* gaseous Mo(PH2)Cl3: PW6B95-D3(BJ)//ωB97X-D3(BJ) (remark: the singlet is spin-contaminated, so the true gap may be twice this) spin-state splitting (singlet minus triplet) 31.9 kJ mol⁻¹